With r2SCAN+D3(BJ)-ATM+SOC, we obtain for a (110) slab of ScAuZnAl (space group F4̄3m) (6.8 Å thick film) an E_surf of 1.34 J/m2.